crystal; space group; theory; ΔHf [eV/atom]
monoclinic PbGdAgTe3; P2_1/m; r2SCAN+rVV10; -0.85
NiPd2F9; P321; r2SCAN+U; -1.62
rhombohedral CaAg2HgBr6; R3; r2SCAN+rVV10; -0.99
triclinic CuIBr5; P-1; r2SCAN+rVV10; -0.14
Ba2Mg2MnF10; C2/m; r2SCAN+U; -3.82
rhombohedral Ti3Rh4In; R-3m; DFT-r2SCAN; -0.79
tetragonal PbCd4O5; I4/m; DFT-r2SCAN; -1.18
monoclinic Tl3BiTe; P2_1/m; r2SCAN+rVV10; -0.18
Ca3FeRhO6; R-3c; r2SCAN+U; -2.45
orthorhombic KMoO2(AsO4); Pnma; DFT-r2SCAN; -1.88
tetragonal GdCu4Al8; I4/mmm; DFT-r2SCAN; -0.34
monoclinic LiPbMgCl5; C2/c; r2SCAN+rVV10; -1.86